Computed values

TPSS run on Ag6BiSbSe6 (R3), +4.5% shear, axes [11-20] and [1-100] finished: hole mass (harmonic mean over directions) = 0.617 m_e
RPBE run on ferroelectric LN, biaxially strained by -1.5% in the (0001) plane finished: hole mass (harmonic mean over directions) = 2.012 m_e, energy relative to the unstrained cell = 3.527 meV/atom, mean in-plane stress, positive in tension = -3.038 GPa
mBJ run on chalcopyrite cadmium silicon diarsenide finished: hole mass (harmonic mean over directions) = 0.226 m_e
BLYP run on Cs3ScCl6 (Fm-3m) (remark: doubtful) finished: hole mass (harmonic mean over directions) = 4.029 m_e
PBE run on iron sulfarsenide (P21/c) (remark: doubtful) finished: hole mass (harmonic mean over directions) = 1.718 m_e
WC run on titania (P6222) (remark: doubtful) finished: hole mass (harmonic mean over directions) = 1.704 m_e; vs lab value: TiO2 (anatase, I41/amd): hole mass = 0.8 m_e
LDA run on brucite-type CdH2O2, +4.5% strain applied along the [11-20] axis finished: hole mass (harmonic mean over directions) = 1.050 m_e, energy relative to the unstrained cell = 4.935 meV/atom, uniaxial stress, positive in tension = 3.784 GPa
PBEsol run on Sc4InAlN6 (Cm) finished: hole mass (harmonic mean over directions) = 0.706 m_e
LDA run on Mg6SSe4Te (P3m1) finished: hole mass (harmonic mean over directions) = 0.492 m_e
PBE run on AlB4N5 (R3m), +2% biaxial strain parallel to (10-10), zero out-of-plane strain finished: hole mass (harmonic mean over directions) = 0.969 m_e
PBEsol run on kyanite (Al2SiO5) (P-1), at 3 GPa finished: hole mass (harmonic mean over directions) = 2.312 m_e
mBJ run on PbFe2HfO6 (R3) (remark: doubtful) finished: hole mass (harmonic mean over directions) = 2.496 m_e
LDA run on GeSi5N8 (Pm), biaxially strained by +2.4% in the (010) plane (remark: doubtful) finished: hole mass (harmonic mean over directions) = 4.707 m_e, energy relative to the unstrained cell = 19.92 meV/atom
LDA run on GeBi3SbS7 (P3m1) (remark: doubtful) finished: hole mass (harmonic mean over directions) = 0.571 m_e
LDA run on GeSc2Sb2Te7 (P3m1) finished: hole mass (harmonic mean over directions) = 0.280 m_e
LDA run on Cd2SnZnO4 (Pmm2) finished: hole mass (harmonic mean over directions) = 3.957 m_e
LDA (VWN) run on Hf2SnO6 (P-3m1) finished: hole mass (harmonic mean over directions) = 0.959 m_e
optB88-vdW run on LaYO3 (P3m1) finished: hole mass (harmonic mean over directions) = 1.108 m_e
LDA run on ScInAl2O6 (P-3m1) finished: hole mass (harmonic mean over directions) = 1.561 m_e
r2SCAN run on ZnTiCSe (R3m) finished: hole mass (harmonic mean over directions) = 0.822 m_e
GLLB-SC run on rhombohedral BaTiO3 (R3m), -1% biaxial strain in the (0001) plane finished: hole mass (harmonic mean over directions) = 1.180 m_e
LDA run on In2GaAlO6 (P-6m2), at 2 gigapascals (remark: doubtful) finished: hole mass (harmonic mean over directions) = 1.758 m_e
PBE+D3(BJ) run on MgZn3O4 (P3m1), -3.6% biaxial strain parallel to (0001), zero out-of-plane strain finished: hole mass (harmonic mean over directions) = 0.740 m_e
mBJ run on Sr2HfSnO6 (I4/m) (remark: doubtful) finished: hole mass (harmonic mean over directions) = 2.721 m_e
AM05 run on AgAlS2 (P3m1), +2% uniaxial strain along [1-100] (remark: doubtful) finished: hole mass (harmonic mean over directions) = 0.695 m_e
LDA (VWN) run on ScGaN2 (P3m1), biaxially strained by +4.5% in the (11-20) plane (remark: doubtful) finished: hole mass (harmonic mean over directions) = 0.872 m_e
PBEsol run on half-Heusler ZrCoSb (F-43m) finished: hole mass (harmonic mean over directions) = 1.225 m_e
rev-vdW-DF2 run on SnGe3Se4 (Pm), biaxially strained by -0.75% in the (001) plane finished: hole mass (harmonic mean over directions) = 0.370 m_e, energy relative to the unstrained cell = 0.881 meV/atom, mean in-plane stress, positive in tension = -0.698 GPa
LDA run on BST 50/50 (Pmm2) finished: hole mass (harmonic mean over directions) = 1.180 m_e
PBE+D3(BJ) run on willemite-II trisilicon tetranitride, biaxially strained by -4.5% in the (110) plane (remark: doubtful) finished: hole mass (harmonic mean over directions) = 1.215 m_e
mBJ run on HfPtSe4 (P2/m) finished: hole mass (harmonic mean over directions) = 0.364 m_e
PBEsol run on LuLaTa2O8 (P2) (remark: doubtful) finished: hole mass (harmonic mean over directions) = 2.342 m_e